{"formula": "Sr3Sc2O5Te", "sg": "P4/mmm", "xc": "evGW0@PBEsol", "calculated smallest direct gap [eV]": 3.830, "median energy of the optical transitions [eV]": 7.850}